| Compound | Case | Functional | Remark | Minimum B–Rh separation [Å] | B solute Bader net charge [e] | GB expansion along the plane normal, referenced to the clean GB [Å] |
|---|---|---|---|---|---|---|
| boron at a Σ5 (001) twist grain boundary in face-centered cubic rhodium | interstitial, 1.38 solute atoms per nm² | r2SCAN | the solute changed the boundary's structure | 2.16 | 0.08 | 0.05 |